{"compound": "GeCuTe2", "space_group": "P4/mmm, No. 123", "method": "GGA-PBEsol", "remark": "doubtful", "DOS within ~0.2 eV of EF [states/eV per atom]": 0.557, "average Fermi velocity [10⁵ m/s]": 5.640}
{"compound": "K2BiNbO6", "space_group": "Pmm2, No. 25", "method": "r²SCAN", "DOS within ~0.2 eV of EF [states/eV per atom]": 0.209}
{"compound": "TiH2 (titanium hydride)", "space_group": "P4_2/mnm, No. 136", "method": "GGA-PBEsol", "DOS within ~0.2 eV of EF [states/eV per atom]": 0.307, "unscreened plasma energy averaged over polarisation directions [eV]": 2.499, "basal-plane Drude plasma energy ħω_p [eV]": 2.628, "mean ρ0 × λ over crystal directions [10⁻¹⁶ Ω m²]": 23.83, "basal-plane ρλ [10⁻¹⁶ Ω m²]": 22.84, "energy relative to the fluorite phase [meV/atom]": 240.5}
{"compound": "Ni2RuCuAl2", "space_group": "P-4m2, No. 115", "method": "GGA-PBE", "DOS within ~0.2 eV of EF [states/eV per atom]": 0.905}
{"compound": "ordered NbS1.5Te0.5", "space_group": "P3m1, No. 156", "method": "LDA", "DOS within ~0.2 eV of EF [states/eV per atom]": 0.968}
{"compound": "Fe4CoPt5", "space_group": "P4/mmm, No. 123", "method": "BLYP", "DOS within ~0.2 eV of EF [states/eV per atom]": 0.741, "spin polarization P close to the Fermi level [%]": -43.66, "maximum spin magnetic moment on a single atom [μB]": 2.802}
{"compound": "LuWAs3", "space_group": "R-3c", "method": "GGA-PBEsol", "DOS within ~0.2 eV of EF [states/eV per atom]": 0.624}
{"compound": "Ag3Cu3Sn2", "space_group": "Amm2, No. 38", "system": "-1.6% equibiaxial strain in (001)", "method": "GGA-PBEsol", "DOS within ~0.2 eV of EF [states/eV per atom]": 0.260, "average of the two in-plane principal stresses (tension taken as positive) [GPa]": -2.220}
{"compound": "TiPt3Si4", "space_group": "Pm, No. 6", "system": "ε_biax = -2.25% in the (001) plane, all other strains zero", "method": "GGA-PBEsol", "DOS within ~0.2 eV of EF [states/eV per atom]": 0.557, "E_strained − E_unstrained [meV/atom]": 20.05, "average of the two in-plane principal stresses (tension taken as positive) [GPa]": -9.912}
{"compound": "ScZrMnCo", "space_group": "P4mm, No. 99", "method": "GGA-PBEsol", "DOS within ~0.2 eV of EF [states/eV per atom]": 0.815, "average Fermi velocity [10⁵ m/s]": 2.673, "spin polarization P close to the Fermi level [%]": -56.26, "maximum spin magnetic moment on a single atom [μB]": 1.071}
{"compound": "Zr2InC MAX phase", "system": "+3% equibiaxial strain in (0001)", "method": "GGA-PBEsol", "DOS within ~0.2 eV of EF [states/eV per atom]": 0.298, "E_strained − E_unstrained [meV/atom]": 26.93, "average of the two in-plane principal stresses (tension taken as positive) [GPa]": 8.102}
{"compound": "LuTl3", "space_group": "Pm-3m, No. 221", "method": "GGA-PBE", "remark": "doubtful", "DOS within ~0.2 eV of EF [states/eV per atom]": 0.503}
{"compound": "TiNbCo6", "space_group": "P4/mmm", "system": "+1% uniaxial strain along [001]", "method": "GGA-PBEsol", "DOS within ~0.2 eV of EF [states/eV per atom]": 1.113, "E_strained − E_unstrained [meV/atom]": 0.699, "uniaxial normal stress (compression negative) [GPa]": 2.215}
{"compound": "Cr3Si-type triniobium aluminide", "method": "AM05", "DOS within ~0.2 eV of EF [states/eV per atom]": 1.470}
{"compound": "Pb2TiTaO6", "space_group": "Fm-3m, No. 225", "system": "under 4 GPa pressure", "method": "r²SCAN", "DOS within ~0.2 eV of EF [states/eV per atom]": 0.286}
{"compound": "AgB", "space_group": "P6_3/mmc, No. 194", "method": "r²SCAN", "DOS within ~0.2 eV of EF [states/eV per atom]": 0.215, "average Fermi velocity [10⁵ m/s]": 6.296}